First-principles data

Li3PdF6 in R-3; DFT-r2SCAN; magnetic moment 0.10 μB/atom